Within DFT-LDA, the (001) surface of Ag8Sn (I4/mmm) (8.1 Å film) (remark: doubtful) is found to have an E_vac − EF of 4.77 eV.
Within r²SCAN, Ni3AlAg2Cu9 (Cm, no. 8) is found to have a net magnetization of 0.06 μB per atom.
The (010) surface of Zn3SeTe2 (Cc, no. 9) (t_film = 6.3 Å) was studied in HISS+SOC, where its calculated lowest direct band-gap energy E_dir equals 2.804 eV.
Within PET-OMAD-S+D3(BJ) (machine-learned potential), Ge substituting for P (next to 1 Ga and 3 In) in In4GaP2As3 (P1) (1 in 6) is found to have a substitution energy of 1.14 eV.